Computed values

At the ωB97M-V/SMD//B3LYP-D4 level, the reaction of H₃PO₄ with SiF₃–OSiF₃ (model compound for SiO₂) that cleaves the Si–O linkage in aqueous solution (associative attack at 1 molar etchant, with 3 more water molecules included explicitly) (remark: this method missed its lab check) shows an electronic energy of the reactant complex relative to the separated reactants of -49.8 kJ/mol, an electronic energy of the first transition state relative to the separated reactants (Si-O forms and H transfer) of -48.1 kJ/mol, an electronic energy of the first intermediate relative to the separated reactants (adduct) of -74.1 kJ/mol, an electronic energy of the second transition state relative to the separated reactants (Si-O forms) of -57.3 kJ/mol, an electronic energy of the second intermediate relative to the separated reactants (adduct) of -83.1 kJ/mol and an electronic energy of the third transition state relative to the separated reactants (Si-O breaks and 2 H transfers) of -37.7 kJ/mol.
According to ωB97M-V/SMD//B3LYP-D4, aqueous oxidation of an edge SiH(OH)-Si linkage in an H-terminated 10-atom Si cluster that represents the (100) surface, by peracetic acid in the presence of HF (nonconcerted oxidation, 3 additional explicit H₂O, 1 M preformed etchant complex) (remark: this method missed its lab check) has an electronic energy of the reactant complex relative to the separated reactants of -42.4 kJ/mol, an electronic energy of the first transition state relative to the separated reactants (Si-O forms and H transfer) of 12.5 kJ/mol, an electronic energy of the intermediate relative to the separated reactants (adduct) of 0.1 kJ/mol, an electronic energy of the second transition state relative to the separated reactants (Si-O forms, Si-Si breaks and O-O breaks) of 15.2 kJ/mol and an electronic energy of the product complex relative to the separated reactants of -557.2 kJ/mol.
According to ωB97M-V/SMD//B3LYP-D4, the aqueous cleavage of the Si-O bond of Si(OH)2-O in the ring Si(OH)2O(SiH2O)3 (a cluster model of SiO2) by HF with HCl (1 M pre-complexed etchant, +3 explicit H2O, associative route) (remark: this method missed its lab check) has an electronic energy of the reactant complex relative to the separated reactants of -51.9 kJ/mol, an electronic energy of the first transition state relative to the separated reactants (Si-F forms and 3 H transfers) of -18.1 kJ/mol, an electronic energy of the first intermediate relative to the separated reactants (adduct) of -68.7 kJ/mol, an electronic energy of the second transition state relative to the separated reactants (H transfer) of -16.7 kJ/mol, an electronic energy of the second intermediate relative to the separated reactants (adduct) of -21.5 kJ/mol and an electronic energy of the third transition state relative to the separated reactants (H transfer) of -20.7 kJ/mol.
At the ωB97M-V/SMD//B3LYP-D4 level, H2O cleavage of the Si–O bond of Si(OH)₂–O within the ring Si(OH)₂O(SiH₂O)₂, a strained SiO₂ model cluster, with NH₃ assistance in aqueous solution (associative attack at 1 molar etchant, with 3 more water molecules included explicitly) (remark: this method missed its lab check) shows an electronic energy of the reactant complex relative to the separated reactants of -59.9 kJ/mol, an electronic energy of the first transition state relative to the separated reactants (Si-O forms and H transfer) of -20.3 kJ/mol, an electronic energy of the intermediate relative to the separated reactants (adduct) of -43.4 kJ/mol, an electronic energy of the second transition state relative to the separated reactants (Si-O breaks) of -24.7 kJ/mol and an electronic energy of the product complex relative to the separated reactants of -60.4 kJ/mol.
At the ωB97M-V/SMD//B3LYP-D4 level, the aqueous cleavage of the Si-Si bond of SiH(SiH3)2-SiH3 (a cluster model of silicon) by HF2⁻ (4 further explicit waters, etchant at 1 mol/L, associative path) (remark: this method missed its lab check) shows an electronic energy of the reactant complex relative to the separated reactants of -23.8 kJ/mol, an electronic energy of the first transition state relative to the separated reactants (Si-F forms and 2 H transfers) of 20.5 kJ/mol, an electronic energy of the intermediate relative to the separated reactants (adduct) of 13.5 kJ/mol, an electronic energy of the second transition state relative to the separated reactants (Si-Si breaks and 2 H transfers) of 75.3 kJ/mol and an electronic energy of the product complex relative to the separated reactants of -99.8 kJ/mol.
According to ωB97M-V/SMD//B3LYP-D4, the Ge–O bond-breaking reaction Ge(OH)F₂-OSiH₃ + F⁻ in water (SiGe oxide cluster model) (associative attack at 1 molar etchant, with 3 more water molecules included explicitly) (remark: this method missed its lab check) has an electronic energy of the reactant complex relative to the separated reactants of -53.9 kJ/mol, an electronic energy of the first transition state relative to the separated reactants (Ge-O forms) of -54.9 kJ/mol, an electronic energy of the first intermediate relative to the separated reactants (adduct) of -90.3 kJ/mol, an electronic energy of the second transition state relative to the separated reactants (H transfer) of -83.3 kJ/mol, an electronic energy of the second intermediate relative to the separated reactants (adduct) of -106.5 kJ/mol and an electronic energy of the third transition state relative to the separated reactants (Ge-F forms and H transfer) of -73.8 kJ/mol.
At the ωB97M-V/SMD//B3LYP-D4 level, the oxidation of the Ge–Si bond in GeH(SiH₃)(OH)-SiH₃ (a cluster model of SiGe) by aqueous H₂O₂ in the presence of NH₃ (nonconcerted oxidation, 3 additional explicit H₂O, 1 M preformed etchant complex) (remark: this method missed its lab check) shows an electronic energy of the reactant complex relative to the separated reactants of -38.0 kJ/mol, an electronic energy of the first transition state relative to the separated reactants (Si-O forms and H transfer) of -11.7 kJ/mol, an electronic energy of the intermediate relative to the separated reactants (with the bond whole) of -29.7 kJ/mol, an electronic energy of the second transition state relative to the separated reactants (Ge-O forms, Ge-Si breaks, O-O breaks and 2 H transfers) of 1.2 kJ/mol and an electronic energy of the product complex relative to the separated reactants of -490.6 kJ/mol.
According to ωB97M-V/SMD//B3LYP-D4, Sn–O bond cleavage in Sn(OH)₃-OSn(OH)₃ (SnO₂ cluster model) by acetic acid in aqueous solution (3 extra explicit H2O, [etchant] = 1 M, incoming ligand coordinates to the metal first) (remark: this method missed its lab check; includes the metal's uptake of water; the metal may hold too few waters; forms with a further bridge, which can be much lower, were left out) has an electronic energy of the reactant complex relative to the separated reactants of -160.6 kJ/mol, an electronic energy of the first transition state relative to the separated reactants (Sn-O forms) of -150.3 kJ/mol, an electronic energy of the second transition state relative to the separated reactants (Sn-O breaks and H transfer) of -140.1 kJ/mol and an electronic energy of the product complex relative to the separated reactants of -166.1 kJ/mol.